Computed values

| formula | symmetry | system | method | remark | result |
|---|---|---|---|---|---|
| 6-coordinate surface site on α-AlF3(01-12) | - | reaction Al* + 3 F* + 3 SiH4(g) → Al vacancy + AlH3(g) + 3 SiH3F(g) at a top Al atom (originally bonded to 6 F), 1.92 nm² slab cell | ωB97M-V//r²SCAN+rVV10 | r2SCAN+rVV10 missed its lab check on which materials etch | ΔE_overall per atom removed 7.26 eV |
| monoclinic HfO2 | P21/c | Sn on Hf's site next to Sr on Hf's site, charge -1, spin 1/2, about C1 symmetry, nucleus: Hf with 7 O at 2.03 to 2.29 Å, 2.14 Å from the atom with the most spin | r²SCAN on HSE06 geometries | this charge is never the stable one; the isotropic part lacks core polarization | A_iso(¹⁷⁷Hf) -7.97 MHz; dipolar ¹⁷⁷Hf hyperfine coupling constant T (A∥ = a_iso + 2T) 1.34 MHz |
| Nb2N | P-31m | Hf migration by the vacancy mechanism, on Nb's site, paired with a vacancy of Nb | r²SCAN | not checked against measurements; activation energies built on it missed their lab check | migration barrier within the (001) plane 3.14 eV; upper limit on the migration energy for diffusion in all three dimensions 3.75 eV; highest saddle-point energy for solute jumps, relative to the most stable solute–vacancy pair 3.03 eV |
| ZrCl4 on unpassivated, bare Ru(10-10) | - | molecular adsorption, coverage 1.09 nm⁻² | rev-vdW-DF2 | the same calculation in r2SCAN+rVV10 missed its lab check | adsorption energy E_ads (negative = exothermic) -4.19 eV |
| gas-phase formation of Hf(CH3O)2I2 and CH3OH from Hf(CH3O)3I and HI by protonolysis | - | - | PW6B95-D3(BJ)//ωB97X-D3(BJ) | the same calculation in ωB97M-V missed its lab check on transition metals' reaction enthalpies | molar reaction enthalpy Δ_rH at T = 298 K -11.1 kJ/mol |
| β-Ga2O3 | - | Ti_{Ga}–H_{i} pair, charge +1, spin 1/2, on the Ga site with 6 O at a mean 2.00 Å, about C1 symmetry, nucleus: Ga with 4 O at 1.83 to 1.87 Å, 3.42 Å from the atom with the most spin | PBEsol on HSE06 geometries | - | C_Q(⁶⁹Ga) 16.3 MHz; net spin within the atom's Voronoi cell 0.002 electrons |
| AlH(CH3)2Cl on Al/Ru-terminated RuAl(110) | - | - | RPBE//rev-vdW-DF2 | the same calculation in rev-vdW-DF2 missed its lab check; some starts fell apart, so it may be short-lived | reaction energy to form it from solid aluminum and gaseous CH4, HCl and H2 -0.51 eV |
| amorphous Ga-Zn mixed oxide with a molar Ga-to-Zn ratio of 1:2 | - | O atom (bonded to 1 Ga and 2 Zn at 1.82 to 1.92 Å), non-defective cell, melt-quench realization 7 | r²SCAN | such values missed their lab check; a learned potential made the glass | C_Q(¹⁷O) 5.69 MHz; η_Q 0.24 |